DFT results

When LaAuO3 (space group #40) is calculated with SevenNet-l3i5 (machine-learned potential), the bulk modulus is 96 GPa.
When pilsenite (Bi4Te3) (space group #166) is calculated with GGA-PBEsol, the bulk modulus is 41 GPa.
When TaZr2CN2 (space group #44) is calculated with PET-OMAD-S (machine-learned potential), the bulk modulus is 258 GPa.
When Nb2IrCo5 (space group #38) is calculated with PET-OMat-S (machine-learned potential), the bulk modulus is 225 GPa.
We ran GGA-PBEsol on Ta2NbAsSb2 (space group #38) and found that its bulk modulus is 152 GPa.
When Nb2CSb (space group #166) is calculated with GGA-PBEsol, the bulk modulus is 179 GPa.
When Ba2Ir2Zn (space group #71) is calculated with GGA-PBEsol, the bulk modulus is 73 GPa.
When RhGe2 (space group #140) is calculated with r²SCAN, the bulk modulus is 152 GPa.
When Ac2SH4 (space group #166) is calculated with GGA-PBEsol, the bulk modulus is 70 GPa.
We ran GGA-PBEsol on Cs2Ag2ZrS4 (space group C222) and found that its bulk modulus is 27 GPa.
When Po3TeSe8 (space group C2) is calculated with PET-MAD-S 1.6+D3(BJ) (machine-learned potential), the bulk modulus is 21 GPa.
When Li3ScPd4 (space group #229) is calculated with PET-OMAD-S (machine-learned potential), the bulk modulus is 90 GPa.
When TiVC (space group I41md) is calculated with GGA-PBEsol, the bulk modulus is 180 GPa.
When NbWSbP (space group Imm2) is calculated with PET-OMat-S (machine-learned potential), the bulk modulus is 160 GPa.
When LiCu2VS4 (space group P-42m) is calculated with LDA, the bulk modulus is 32 GPa.
When Hf2ZrMoC4 (space group #47) is calculated with GGA-PBEsol, the bulk modulus is 271 GPa.